{"compound": "tetragonal CrPd₄(001)", "space_group": "I4/m", "system": "3.9 Å thick film", "method": "HSEsol", "remark": "not the ground state", "calculated band gap [eV]": 0.0}
{"compound": "Rh₃Ni₄", "system": "thin film exposing the (001) face, ≈12-Å-thick layer, film plane {100} in the underlying cubic frame, outermost Rh exchanged for Ru", "method": "HISS", "calculated band gap [eV]": 0.0}
{"compound": "monoclinic ZrTaTiWC₄", "space_group": "Cm", "method": "BEEF-vdW", "calculated band gap [eV]": 0.0}
{"compound": "tetragonal Mg₂AgAlS₄(100)", "space_group": "I-42m", "system": "11.3 Å thick film", "method": "HSE06", "calculated band gap [eV]": 2.5}